DFT results

PBEsol+D3(BJ) run on Ga3AlP4 (C2221), In substituting for Al, 1 in 8 (remark: doubtful: it includes the strain energy of another functional's geometry) finished: substitution energy = 0.80 eV
vdW-DF-C09 run on Ti2Te (C2/m, no. 12), (100) surface plane, 14.1 Å thin film finished: density of states within about 0.2 eV of the Fermi level = 1.010 states/eV per atom
MACE-MPA-0 (machine-learned potential) run on Mg2VIn3S8 (R-3m, no. 166), neutral native vanadium interstitial, 28-atom cell, chemical potentials of the pure elements finished: defect formation energy = 0.46 eV
HSE06 run on Sr3CaIrO6 (R-3c, no. 167), S_{O}, on 1 of 24 sublattice sites finished: calculated widest gap near the Fermi level = 2.014 eV, calculated gap between filled and empty levels = 1.287 eV, net spin moment of the cell = 4 μB, largest spin moment on one atom = 0.592 μB
r²SCAN run on CdAs2 (P41212, no. 92), (001) surface plane, 5.1 Å thin film finished: electron affinity = 3.38 eV
HSE06 run on PtNi5 (P-3m1, no. 164), (10-10) surface plane, 8.9 Å thin film finished: work function = 4.50 eV
r²SCAN run on PdNi2Sn4 (C2/m, no. 12), (001) surface plane, 10.1 Å thin film finished: mean distance to the nearest neighbour = 2.582 Å, distance between the film's outermost nuclei = 8.471 Å, shortest distance between two atoms = 2.467 Å
HSEsol run on L12 PtNi3 (Pm-3m) finished: density of states within about 0.2 eV of the Fermi level = 0.475 states/eV per atom, spin polarisation near the Fermi level = -46.95 %, largest spin moment on one atom = 0.936 μB
HISS run on AgInSe2, (11-20) film, about 9 Å thick (on the ordered crystal's own axes), with Te for the outermost Se finished: calculated smallest direct gap = 1.726 eV
HSE06 run on CaZn2GaSi (I-4m2), (100) surface, 6.0 Å film finished: work function = 3.90 eV
HSE06 run on Ta2NbRu2Cu, slab model of the (110) surface, film thickness ~8 Å finished: density of states within about 0.2 eV of the Fermi level = 0.469 states/eV per atom
r²SCAN+SOC run on Ca5Sb3 (P63/mcm, no. 193), Bi_{Sb}, on 1 of 12 sublattice sites (remark: doubtful: it includes the strain energy of another functional's geometry) finished: substitution energy = 0.49 eV
rev-vdW-DF2 run on Y2Co3Ge (R-3m, no. 166) finished: density of states within about 0.4 eV of the Fermi level = 1.109 states/eV per atom
r²SCAN+D3(BJ) run on Nb2TiC3 (C2/m, no. 12) finished: density of states within about 0.4 eV of the Fermi level = 0.317 states/eV per atom
MACE-MPA-0 (machine-learned potential) run on Ba3Cr2S6 (R-3c, no. 167), Sb_{S}, on 1 of 24 sublattice sites (remark: not the ground state) finished: substitution energy = 2.60 eV
GGA-PBEsol run on Tl2ZrSe3 (P21/m) finished: shear modulus (Hill average) = 18.74 GPa, Young's modulus (Hill average) = 47.19 GPa, Poisson's ratio (Hill average) = 0.259, longitudinal speed of sound in a polycrystal = 2.769 km/s, transverse speed of sound in a polycrystal = 1.580 km/s
TM run on Co3Pd, slab model of the (0001) surface, film thickness ~8 Å finished: net moment = 1.45 μB per atom
RPA@r²SCAN run on NbVCu4 (C2/m, no. 12) finished: energy of mixing from NbCu2 and VCu2 in the Immm structure = -6.033 meV/atom
PBEsol+DMFT run on chalcopyrite CdGeAs2, Cr_{Ge}, on 1 of 8 sublattice sites finished: largest lasting moment of a d shell in the paramagnet = 2.728 μB, largest instantaneous moment of a d shell = 3.110 μB
GGA-PBEsol run on Y8GeP3S4 (R-3m, no. 166) (remark: doubtful) finished: density of states within about 0.4 eV of the Fermi level = 0.263 states/eV per atom
GGA-PBEsol run on Cs2CrF6, slab model of the (110) surface, film thickness ~13 Å finished: work function = 5.64 eV
r²SCAN-L run on Mn4GeS8 (R-3m, no. 166), neutral V_{Mn} (site 1 of 2), 26-atom cell, chemical potentials of the pure elements (remark: doubtful: it includes the strain energy of another functional's geometry) finished: defect formation energy = 0.74 eV
rMS-RPBEl run on La5RuSe4 (I4/m, no. 87), (110) surface plane, 13.4 Å thin film finished: density of states within about 0.2 eV of the Fermi level = 0.594 states/eV per atom
AK13 run on Cu2CdO4 (I41/a), N substituting for O, 1 in 16 finished: net spin moment of the cell = 1 μB, largest spin moment on one atom = 0.656 μB